CmHf₁₆V(CN₂)₉N₁₈ in P3, No. 143 | r²SCAN | V/N: 12.4 Å³/atom